formula, space group, system, theory, remark, result
PdAg5Sn2, P3m1, "(11-20) surface, 7.7 Å film", r2SCAN, doubtful, density of states within about 0.2 eV of the Fermi level 0.349 states/eV per atom
Ta2Si, Pnma, "(100) surface, 6.7 Å film", r2SCAN, -, density of states within about 0.2 eV of the Fermi level 0.682 states/eV per atom
MgLu2Ge2, "P4/mbm, No. 127", -, HSE06, -, density of states within about 0.2 eV of the Fermi level 0.193 states/eV per atom
BaAg5Zn2 (010) surface, "Immm, No. 71", 11.4 Å thick film, BLYP, doubtful, density of states within about 0.2 eV of the Fermi level 0.384 states/eV per atom
TiFeSi (010) surface, "Pnma, No. 62", 9.7 Å thick film, PBEsol, -, density of states within about 0.2 eV of the Fermi level 0.781 states/eV per atom; spin polarisation near the Fermi level -8.03 %; largest spin moment on one atom 1.367 μB
Ni3CuAl2, "P4/mmm, No. 123", -, PBEsol, -, density of states within about 0.2 eV of the Fermi level 0.502 states/eV per atom
MgY2Se3, "I4/mmm, No. 139", -, HSE06, -, density of states within about 0.2 eV of the Fermi level 0.258 states/eV per atom
Ru2RhCoAl4, R3m, "(11-20) surface, 4.2 Å film", PBEsol, -, density of states within about 0.2 eV of the Fermi level 0.909 states/eV per atom; spin polarisation near the Fermi level -31.85 %; largest spin moment on one atom 1.388 μB
Hf2TiSe4Te2, "C2/m, No. 12", -, rev-vdW-DF2, -, density of states within about 0.2 eV of the Fermi level 0.262 states/eV per atom
PdAu2Cu2Zn2, -, "(001) film, about 12 Å thick (on the ordered crystal's own axes), with Ag for the outermost Au", r2SCAN, doubtful, density of states within about 0.2 eV of the Fermi level 0.274 states/eV per atom
YCoGe2 (100) surface, "Cmcm, No. 63", 4.1 Å thick film, PBEsol, -, density of states within about 0.2 eV of the Fermi level 0.679 states/eV per atom
Mg2ZnSi, -, "(010) slab, thickness t ≈ 8 Å (ordered-cell indices), Al substitution at the outermost Mg sites", AM05, -, density of states within about 0.2 eV of the Fermi level 0.390 states/eV per atom
TiV3 (101) surface, "P4/nmm, No. 129", 8.7 Å thick film, PBEsol, -, density of states within about 0.2 eV of the Fermi level 1.414 states/eV per atom
Co3PtCu3, R3m, "(11-20) surface, 3.8 Å film", r2SCAN, -, density of states within about 0.2 eV of the Fermi level 0.568 states/eV per atom; spin polarisation near the Fermi level -38.12 %; largest spin moment on one atom 2.164 μB
HfZrNb2Sn2, "I4mm, No. 107", -, HSE06, -, density of states within about 0.2 eV of the Fermi level 0.384 states/eV per atom
Ti4TaN4, I4/m, "(100) surface, 13.3 Å film", GAM, -, density of states within about 0.2 eV of the Fermi level 0.508 states/eV per atom
Ta5Mo2, "I4/mmm, No. 139", -, TM, -, density of states within about 0.2 eV of the Fermi level 1.021 states/eV per atom
LaZnSi, I41md, -, OFR2, -, density of states within about 0.2 eV of the Fermi level 0.694 states/eV per atom
La3Ag2Zn (101) surface, "P4/mmm, No. 123", 10.6 Å thick film, PBEsol, doubtful, density of states within about 0.2 eV of the Fermi level 1.137 states/eV per atom
Ti4Nb2Mo (001) surface, "P-1, No. 2", 12.1 Å thick film, r2SCAN, -, density of states within about 0.2 eV of the Fermi level 1.345 states/eV per atom
Ni2AsSe2, "P63/mmc, No. 194", "two-dimensional (2D) nanosheet, 1 layer thick", rev-vdW-DF2, -, density of states within about 0.2 eV of the Fermi level 0.541 states/eV per atom
Mn2AsSb, P-6m2, "(11-20) surface, 7.5 Å film", v2-sregTM, -, density of states within about 0.2 eV of the Fermi level 0.602 states/eV per atom; spin polarisation near the Fermi level -5.99 %; largest spin moment on one atom 3.698 μB
BaPt4Si4, I4/m, "(100) surface, 4.2 Å film", HSE06, -, density of states within about 0.2 eV of the Fermi level 0.432 states/eV per atom
MnFe2Ni, R-3m, "(11-20) surface, 6.1 Å film", r2SCAN, -, density of states within about 0.2 eV of the Fermi level 0.728 states/eV per atom; spin polarisation near the Fermi level -64.93 %; largest spin moment on one atom 4.130 μB